1. hexagonal Fe6GeGa [P-6m2]: DFT-PBEsol D(E) averaged from about 0.4 eV below to about 0.4 eV above EF 0.792 states/eV per atom, spin polarization near the Fermi level -11.65 %, maximum local spin moment 2.162 μB
2. chalcopyrite CdSiAs2 [I-42d], Y substituting for Cd, 1 in 8: r2SCANh (remark: doubtful) total magnetic moment per cell 0.497 μB, maximum local spin moment 0.072 μB
3. TaVMn2Ir2Al2 [P-4m2], neutral Mn-on-V antisite, 32-atom cell: PBEsol+DMFT maximum long-time d-shell magnetic moment in the paramagnetic phase 2.864 μB, largest instantaneous d-shell moment m_inst 3.183 μB
4. Sc3GaO, (110) film, about 13 Å thick (on the ordered crystal's own axes), with Y for the outermost Sc: DFT-r2SCAN D(E) averaged from about 0.2 eV below to about 0.2 eV above EF 0.717 states/eV per atom